(1 0 0) ScPtCu surface in I4mm, 8.4 Å film / DFT-PBEsol / surface energy γ 1.9 J/m²
Cs3AgF4 in Immm, (100) surface, 6.0 Å film / WC (remark: doubtful: it includes the strain energy of another functional's geometry) / surface energy γ 0.4 J/m²
(0 1 0) Ni3Sb2As2 surface in P21/c, 6.4 Å film / DFT-PBEsol / surface energy γ 1.1 J/m²
(11-20) Ag4Cu3Al surface in R3m, 4.2 Å film / SG4 (remark: doubtful: it includes the strain energy of another functional's geometry) / surface energy γ 1.4 J/m²
(0 1 0) BaSrCdAs2 surface in Cmc21, 8.7 Å film / DFT-HSE06 / surface energy γ 0.6 J/m²
(0 1 0) ordered Cs0.4Li0.6I surface in C2/m, 7.0 Å film / DFT (LDA) (remark: doubtful: it includes the strain energy of another functional's geometry) / surface energy γ 0.3 J/m²
(1 0 0) LaZrSi surface in P4/nmm, 10.6 Å film / DFT-PBEsol / surface energy γ 1.4 J/m²
(1 1 0) TiRhCoZn surface in F-43m, 4.2 Å film / OFR2 (remark: doubtful: it includes the strain energy of another functional's geometry) / surface energy γ 2.2 J/m²
VCo3 in Pm-3m, (111) surface, 6.0 Å film / DFT-r2SCAN (remark: doubtful) / surface energy γ 2.3 J/m²
(0 1 0) YGe2NbO6 surface in Amm2, 12.4 Å film / DFT-PBEsol / surface energy γ 0.6 J/m²
(11-20) SrZn2 surface in P63/mmc, 8.7 Å film / DFT-r2SCAN / surface energy γ 0.7 J/m²
VGaO2 in R-3m, (11-20) surface, 6.9 Å film / DFT-HSE06 (remark: doubtful: it includes the strain energy of another functional's geometry) / surface energy γ 0.9 J/m²
LaAuCuGa2 in P4/nmm, (110) surface, 6.5 Å film / SevenNet-l3i5 (machine-learned potential) / surface energy γ 0.8 J/m²
(1 0 0) PtPd6Ag2 surface in C2/m, 16.6 Å film / EAM (force field) / surface energy γ 1.6 J/m²
(1 1 0) K2NaIrH6 surface in Fm-3m, 11.3 Å film / DFT-PBEsol / surface energy γ 0.5 J/m²
SrCa2Te3 in Immm, (001) surface, 6.8 Å film / PET-OMat-S+D3(BJ) (machine-learned potential) / surface energy γ 0.9 J/m²
(1 1 0) Ta2Mo surface in I4/mmm, 9.1 Å film / DFT-HSE06 (remark: doubtful: it includes the strain energy of another functional's geometry) / surface energy γ 2.7 J/m²
(1 0 0) CdHg2SSe2 surface in Cmc21, 19.2 Å film / PET-OMAD-S (machine-learned potential) / surface energy γ 0.2 J/m²
Pd2Ge3 in Pnma, (100) surface, 8.4 Å film / PET-OMAD-S (machine-learned potential) / surface energy γ 1.5 J/m²
MgYPdAu in F-43m, (110) surface, 7.2 Å film / DFT-r2SCAN / surface energy γ 1.0 J/m²
Sr2Au3Ag in Cm, (010) surface, 4.7 Å film / r2SCAN+SOC (remark: doubtful: it includes the strain energy of another functional's geometry) / surface energy γ 0.9 J/m²
Ti5WRu4 in P4/mmm, (110) surface, 8.6 Å film / PET-OMAD-S (machine-learned potential) / surface energy γ 2.6 J/m²
(1 1 0) Pd2Au3CuSn6 surface in C2/m, 12.3 Å film / r2SCAN+SOC (remark: doubtful: it includes the strain energy of another functional's geometry) / surface energy γ 0.9 J/m²
(10-10) Co5Pd surface in P-3m1, 8.8 Å film / DFT-HSE06 (remark: doubtful: it includes the strain energy of another functional's geometry) / surface energy γ 1.6 J/m²